Simulation summary

| formula | space group | case | theory | remark | result |
|---|---|---|---|---|---|
| clean monoclinic HfO2(001) slab | - | surface Hf atom (bonded to 4 O, and to 2 Cl of the adsorbate; 0.5 Å below the adsorbate-free surface's top heavy atom) beside intact adsorbed Cl2, adsorbed at an areal density of 0.95/nm² | HSE06 ΔSCF on r²SCAN+rVV10 geometries | its lab check passed, but had no case like this; the surface is metastable, as it has a lower form; partly dissociated, with a bond stretched by over 18%; its calibration, in a metal, may not carry over; at best metastable, as a reacted form is lower; a bond of the surface opens; less sure for a transition metal in a compound | core-level Hf 4f7/2 binding energy (from the vacuum level of the adsorbate-free surface, calibrated to one measured line) 22.29 eV |
| a-SiO2 surface at a coverage of 4.1 F nm⁻² | - | etch step (*O)2SiF2 + CF4(g) → (*O)SiF3 + *OCF3 (CF4 breaking the Si-O back bond; once the site has reacted with 1 HF), fourfold-coordinated Si, initially 1.56/1.57 Å from its F neighbors and 1.60/1.60 Å from its O neighbors, 1.60 Å bond dissociates, 1.45 nm² simulation cell | HSE06-D3(BJ)//r²SCAN+rVV10 with a ωB97M-V cluster correction | not checked against measurements; one patch of a glass that a learned potential made; one site of one small amorphous model; the surface is metastable, as it has a lower form | adsorption energy before reaction (negative if bound) -0.19 eV; reaction energy (from the separated reactants to the product) -0.22 eV |
| aqueous conversion of [Cd(HSO4)(H2O)5]⁺ (octahedral, singlet, ligand bound by 1 sulfuryl O, protonated at sulfuryl O) to [Cd(HSO4)(H2O)6]⁺ (capped octahedral, singlet, ligand bound by 1 sulfuryl O, protonated at sulfuryl O) | - | balanced by liquid water; ligand, in any protonation state: sulfate | ωB97M-V/SMD//B3LYP-D4 with 12 explicit outer waters and a learned potential's vibrations | not checked against measurements; unsure by about 10 kJ/mol | standard Gibbs energy change at 25 °C 7.0 kJ/mol |
| amorphous phase of In-Ga-Zn-O with 1:4:1 cation stoichiometry | - | O atom (bonded to 2 In and 2 Zn; 2.68 Å from the defect) at interstitial H (charge -1; as a hydroxyl; nearest metals Ga at 2.4 Å, In at 2.4 Å, Ga at 2.5 Å, Zn at 2.6 Å and Ga at 2.7 Å) | r2SCAN | such values missed their lab check; a learned potential made the glass; metals trap two of the electrons, and in HSE06 such forms are almost never as stable as charge +1 | quadrupole coupling C_Q of ¹⁷O 2.04 MHz; field-gradient asymmetry η 0.60 |
| SiH2I2* → SiHI2* + H* on δ-Ni2Si(100) (axes b < a < c), Ni termination, 22.9 Ni per nm² precoverage | - | periodic surface cell of 1.05 square nanometres | rev-vdW-DF2 | this method missed its lab check on clean surfaces' barriers; the saddle is mainly another motion than the bond's breaking; further bonds break past the saddle | energy of the transition state relative to the gas-phase reactant -1.55 eV |
| amorphous phase of In-Ga-Zn-O with 2:3:1 cation stoichiometry | - | In atom (bonded to 6 O; 3.83 Å from the defect) at interstitial H (charge -1; as H on metal; nearest metals Ga at 1.7 Å, Zn at 1.8 Å, Ga at 2.7 Å, Ga at 3.1 Å and In at 3.2 Å) | r2SCAN | such values missed their lab check, which had only other elements; a learned potential made the glass; usually not the lowest form at this charge | quadrupole coupling C_Q of ¹¹⁵In 225 MHz; field-gradient asymmetry η 0.36 |
| 4H-SiC | P63mc | C on Si's site next to F on C's site, on the hexagonal site of Si and the quasi-cubic site of C, and after taking an electron on the hexagonal site of C and the hexagonal site of Si, net spin 1 μB at charge -2 and 0 μB at charge -3, in a metastable form at charge -3 | DD-r²SCAN | one charge is never the lowest (negative U); such barriers missed their lab check, and real ones can be far lower | classical capture barrier from the configuration-coordinate curves (electron capture at charge -2) 0.05 eV; Marcus capture barrier (electron capture at charge -2) 0.04 eV |
| MnCl2(10-14) | - | reaction Mn(OH)2* → Mn vacancy + Mn(OH)2(g) at a top Mn atom (originally bonded to 5 Cl), 1.58 nm² cell | r²SCAN+rVV10 | not checked against measurements | desorption energy of the etch product 3.77 eV |
| CH3OH* → CH2OH* + H* on Ir(111) precovered with 2.9 CH2CHCH2/nm² | - | periodic surface cell of 1.03 square nanometres | rev-vdW-DF2 | this method missed its lab check on clean surfaces' barriers | activation barrier from the adsorbed reactant 0.81 eV; reverse activation barrier from the separately adsorbed products 0.92 eV; energy of the transition state relative to the gas-phase reactant 0.30 eV |
| pristine tantalum (110) substrate | - | Br atom (bonded to 4 Ta of the surface) of reacted HBr (split into Br (on Ta) and H (on Ta)), adsorbed at an areal density of 0.81/nm² | RPBE ΔSCF on r²SCAN+rVV10 geometries | other products may be lower | core-level Br 3d5/2 binding energy (from the Fermi level, calibrated to one measured line) 70.16 eV |
| CH3C(C)O* → CH3CC* + O* on the Si-terminated MnP-type RhSi(011) surface (b < a < c setting) with 15.2 Si nm⁻² preadsorbed | - | periodic surface cell of 1.58 square nanometres | harmonic transition-state theory on optB88-vdW//rev-vdW-DF2 | the same calculation in rev-vdW-DF2 missed its lab check on clean surfaces' barriers; the barrier may be too high, as the path starts above the reactants' lowest state; the surface itself rearranges | log10 of the backward rate constant in s⁻¹ (300 °C, per site at unit coverages) -3.3 |
| formation of [Te(C3H3O4)(OH)3(H2O)] and H2O from [TeO(OH)2(H2O)2] and C3H4O4 in aqueous solution | - | ligand, in any protonation state: malonate | r²SCAN-D4/SMD//B3LYP-D4 with 12 explicit outer waters | not checked against measurements, and ωB97M-V/SMD's mean absolute error on binding constants is 2.5 log units | log10 of the equilibrium constant at 25 °C 2.0 |
| ZnO | - | Se incorporated on the O sublattice (Se(O)), total spin moment of 1 μB in the +1 charge state and 0 μB in the 0 charge state | HISS + one-dimensional multiphonon theory with HSE06 coupling | from an extrapolated curve; such values missed their lab check badly, and real capture can be far faster | direct multiphonon capture cross-section at 300 K (hole capture at charge 0) 6.6e-15 cm² |
| amorphous Ga-Zn oxide (Ga:Zn = 2:1) | - | O atom (bonded to 2 Ga and 1 Zn; 3.76 Å from the defect) at an O vacancy holding two H (charge 0; as two H on metals; the missing O was bonded to 2 Ga and 2 Zn; nearest metals Ga at 2.2 Å, Ga at 2.4 Å, Zn at 2.5 Å, Zn at 2.6 Å and Ga at 3.6 Å) | LAK on r²SCAN geometries | such values missed their lab check; a learned potential made the glass; the sign means little, as η is near 1 | quadrupole coupling C_Q of ¹⁷O -4.16 MHz |
| hexagonal TaN | #189 | Y diffusion via vacancies, substitutional on the Ta site, paired with a Ta vacancy, chemical potentials limited by the elemental phases or spontaneous vacancy formation, competing compounds neglected | optB86b-vdW on r²SCAN geometries | the same calculation in r2SCAN missed its lab check; may not be converged with the cell's size; diffusion in real samples may be far faster | activation energy of diffusion with equilibrium vacancies (Ta-rich) 6.68 eV; activation energy of diffusion with equilibrium vacancies (N-rich) 3.99 eV |
| Zr(C2H5)I3* → ZrI3* + C2H5* on D0₂₃ ZrAl3(110) (Al-terminated) | - | - | RPBE//rev-vdW-DF2 | this method puts whole depositions too far uphill | reaction energy (each species adsorbed separately) -0.09 eV |